First-principles data

the reaction MoO2Br2* → MoO2Br* + Br* on Mo(321)
functional: optB88-vdW//rev-vdW-DF2
remark: the same calculation in rev-vdW-DF2 missed its lab check; it probably has a faster way to split; only an estimate, as no saddle converged
E_a from the adsorbed reactant: 0.13 eV
E_a,app (from the gas-phase reactant): -6.25 eV

the reaction HCN* → CH* + N* on Ru(0001) precovered with 5.9 N per nm², 1.02 nm² cell
functional: optB88-vdW//rev-vdW-DF2
remark: the same calculation in rev-vdW-DF2 missed its lab check on clean surfaces' barriers; the barrier may be too high, as the path starts above the reactants' lowest state
E_a from the adsorbed reactant: 1.22 eV
reverse barrier height, E_b,rev, from products at infinite separation on the surface: 1.51 eV
transition-state destabilisation relative to the clean surface, both energies referenced to the gas (positive = less stable): 1.39 eV